Computed values

Calculations on ordered Hf₀.₂₅Zr₀.₇₅O₂ in C2/m, No. 12 with SevenNet-l3i5 (machine-learned potential) yield an E_f of -3.35 eV/atom. With PET-OMat-S (machine-learned potential), we obtain for Fe₂Co₇Ni in P3m1, No. 156 an E_f of 0.03 eV/atom. Calculations on GeSSe in P3m1, No. 156 with PBE+D3(BJ) yield an E_f of -0.23 eV/atom. With PBEsol, we obtain for Sr₂ZrTiO₆ in Fm-3m, No. 225 an E_f of -3.29 eV/atom. Calculations on CdPbO₂ in P4mm, No. 99 with PBE (remark: doubtful: it includes the strain energy of another functional's geometry) yield an E_f of -0.89 eV/atom. Calculations on Li3Co4BiO8 in C2/m with PBE+U yield an E_f of -1.58 eV/atom. Calculations on Ba₃HfTi₂O₉ in P4mm, No. 99 with r2SCAN yield an E_f of -3.48 eV/atom. With PBE+U, we obtain for RbCuVO4 in P31c an E_f of -1.92 eV/atom.